First-principles data

Mo-on-Mo(110) thermal ALD (MoCl4 → AlH3(N(CH3)3)), doses: 10 Pa for 2 s then 100 Pa for 10 s, with 5 s purges | a mean-field microkinetic model on optB88-vdW//rev-vdW-DF2 (worse than guessing on published processes) (remark: this model missed its lab check; saturation is unsure, as dense layers rebuild the surface; the cycles deposit an excess of the co-reactant's metal, off the film's composition, with solid AlN favoured; the co-reactant alone keeps depositing its own metal) | net GPC (Mo, 100 °C) 2.9 atoms/nm²